Simulation summary

- I41/amd Sn(100) on Pm-3m ScAl3(110), fit 4: r2SCAN+rVV10 work of separation per unit area 1.87 J/m2, shortest interatomic distance across the interface 2.87 Å, junction contact potential 0.702 eV